DFT results

Crystal & System & Functional & Remark & Core-level C 1s binding energy (from the vacuum level of the adsorbate-free surface, calibrated to one measured line) [eV] \\
\hline
non-crystalline SiO2 carrying 4.1 OH per nm² of surface & C atom (in C10H31N5Ta; bonded to 3 H and N; one of 10 alike) of reacted Ta(NMe2)5 (turned into C10H31N5Ta (with H from the slab, on O)), coverage = 0.69/nm2 & r2SCAN ΔSCF on r2SCAN+rVV10 geometries & its lab check passed, but had no case like this; one small patch, and a learned potential made the glass; the surface is metastable, as it has a lower form; other products may be lower & 290.65 \\